First-principles data

At the PBEsol level, Ba2TiNbO6 (Fm-3m) (at 6 GPa) shows a phonon-limited resistivity at 300 K of 12.8 μΩ cm.
At the PBEsol level, CN3Nb2V2 (Amm2) shows a phonon-limited resistivity at 300 K of 24.4 μΩ cm.
According to r2SCAN, D022 MoNi3 (I4/mmm) has a phonon-limited resistivity at 300 K of 19.6 μΩ cm.
According to PBEsol, Ta2NbCN2 (Imm2) has a phonon-limited resistivity at 300 K of 24.4 μΩ cm.
At the r2SCAN level, Ag2CuSr (R3m) shows a phonon-limited resistivity at 300 K of 12.2 μΩ cm.
According to r2SCAN, Al4Ga3Sr (P4/mmm) has a phonon-limited resistivity at 300 K of 18.3 μΩ cm.
At the r2SCAN level, PdAuAgIn (Pmmm) (on the lattice of PdAuCuIn) shows a phonon-limited resistivity at 300 K of 6.2 μΩ cm.
According to r2SCAN, Cu2P2Y (P-3m1) has a phonon-limited resistivity at 300 K of 14.6 μΩ cm.
At the PBEsol level, AlGaPd2 (Cmcm) shows a phonon-limited resistivity at 300 K of 15.8 μΩ cm.
At the r2SCAN level, HfW (P21/m) (on the lattice of TiW) shows a phonon-limited resistivity at 300 K of 16.7 μΩ cm.
According to PBEsol, Ge2MgRh2Sr (P-3m1) has a phonon-limited resistivity at 300 K of 20.3 μΩ cm.
At the PBEsol level, Li2Si (R-3m) shows a phonon-limited resistivity at 300 K of 17.6 μΩ cm.
At the r2SCAN level, C2MoTa (P63/mmc) (on the lattice of MoVC2) shows a phonon-limited resistivity at 300 K of 27.5 μΩ cm.
According to r2SCAN, TiNbSiC (P63mc) has a phonon-limited resistivity at 300 K of 19.1 μΩ cm.
According to r2SCAN, Mg2Sc2Ag3Zn (P-4m2) has a phonon-limited resistivity at 300 K of 18.2 μΩ cm.
At the PBEsol level, AlCuTiZn (F-43m) (on the lattice of TiPdZnAl) shows a phonon-limited resistivity at 300 K of 27.5 μΩ cm.